Calculated properties

Ba$_2$Y$_2$AsP (space group Imma, No. 74) (in the Ba$_2$Sc$_2$AsP lattice) was studied in PBEsol, where its N(E) within ~0.4 eV of E$_F$ equals 0.976 states/eV per atom.

Sn$_3$TeSe$_8$ (space group R$\bar{3}$m, No. 166) (sheared by +2.25% between the [11$\bar{2}$0] and [0001] axes) was studied in r²SCAN+D3(BJ), where its N(E) within ~0.4 eV of E$_F$ equals 0.115 states/eV per atom, its strain energy equals 0.336 meV atom⁻¹ and its τ equals 0.181 GPa.

PdPt$_2$Te$_6$ (space group R$\bar{3}$, No. 148) was studied in LDA, where its N(E) within ~0.4 eV of E$_F$ equals 0.440 states/eV per atom and its mixing enthalpy with respect to P$\bar{3}$m1 PdTe$_2$ and P$\bar{3}$m1 PtTe$_2$ equals 1.943 meV atom⁻¹.

Nb$_2$AgCl$_{12}$ (space group P$\bar{1}$, No. 2) was studied in HSE06+D3(BJ) (remark: doubtful: the average over energy may be far from the value at the Fermi level itself, and can even change the other way), where its N(E) within ~0.4 eV of E$_F$ equals 0.184 states/eV per atom.

Within SCAN, CrGe2 (space group Fmmm) is found to have a N(E) within ~0.4 eV of E$_F$ of 0.219 states/eV per atom.

AlIn$_2$Se$_2$S$_2$ (space group C2/m, No. 12) was studied in LDA, where its N(E) within ~0.4 eV of E$_F$ equals 0.226 states/eV per atom.

SrPtAs (space group Fdd2, No. 43) was studied in mBEEF, where its N(E) within ~0.4 eV of E$_F$ equals 0.412 states/eV per atom.

Sc$_4$Hf$_2$AlInC$_2$ (space group I4/mmm, No. 139) was studied in HISS+SOC, where its N(E) within ~0.4 eV of E$_F$ equals 0.319 states/eV per atom and its mixing enthalpy with respect to P4/mmm Sc$_2$HfInC and P4/mmm Sc$_2$HfAlC equals 1.262 meV atom⁻¹.

Within PBEsol, BaSrMn$_2$Sn$_2$Sb$_2$ (space group Amm2, No. 38) is found to have a N(E) within ~0.4 eV of E$_F$ of 0.583 states/eV per atom, a spin polarisation near the Fermi level of -15.79 %, a Voigt–Reuss–Hill shear modulus of 20.76 GPa, a Young's modulus E in the Hill approximation of 54.87 GPa, a highest Γ-point phonon frequency of the simulation cell of 233.3 1/cm and a largest atomic spin magnetic moment of 2.968 μB.

VZr3Ti2N6 (space group P-3m1) (on the lattice of HfZr3Ti2N6) was studied in PBEsol, where its N(E) within ~0.4 eV of E$_F$ equals 0.511 states/eV per atom.

Pt$_6$SnPb$_5$ (space group R32, No. 155) ((0001) in-plane biaxial strain of -2.25%, no out-of-plane cell relaxation) was studied in r2SCAN, where its N(E) within ~0.4 eV of E$_F$ equals 0.409 states/eV per atom, its strain energy equals 18.34 meV atom⁻¹ and its direction-averaged in-plane stress σ$_{ip}$ (positive for tension) equals -6.361 GPa.

Sc3ZnAlIn (space group I4/mmm) was studied in BEEF-vdW, where its N(E) within ~0.4 eV of E$_F$ equals 0.669 states/eV per atom and its highest Γ-point phonon frequency of the simulation cell equals 277.8 1/cm.

AlB2-type TiB2 (space group P6/mmm) was studied in TPSS, where its N(E) within ~0.4 eV of E$_F$ equals 0.139 states/eV per atom.

Within PBEsol, Sr$_2$Ni$_2$SiGe$_5$ (space group Amm2, No. 38) is found to have a N(E) within ~0.4 eV of E$_F$ of 0.335 states/eV per atom, a Voigt–Reuss–Hill shear modulus of 48.19 GPa, a Young's modulus E in the Hill approximation of 122.2 GPa, a highest Γ-point phonon frequency of the simulation cell of 323.9 1/cm, a mixing enthalpy with respect to I4mm SrNiSi$_3$ and I4mm SrNiGe$_3$ of 7.355 meV atom⁻¹ and a VRH Poisson's ratio of 0.268.

GeNb2SiSb2 (space group P-4m2) was studied in revTPSS, where its N(E) within ~0.4 eV of E$_F$ equals 0.222 states/eV per atom.

LaCr$_2$Ge$_2$C (space group P4/mmm, No. 123) was studied in HSE06, where its N(E) within ~0.4 eV of E$_F$ equals 0.336 states/eV per atom, its spin polarisation near the Fermi level equals 43.37 % and its largest atomic spin magnetic moment equals 2.387 μB.